r2SCAN+U predicts that Na7Fe3O10 in C2 has a ρ_calc of 3.69 g/cm3.
r2SCAN predicts that Cu2Na2O7Si2 in C2 (remark: the magnetic order is undecided) has a magnetic moment per atom of 0.15 μB/atom.